DFT results

compound; space group; case; method; volume [Å³/atom]
HfZr3O8; P-4m2; +0.75% biaxial strain in the (100) plane; AM05; 11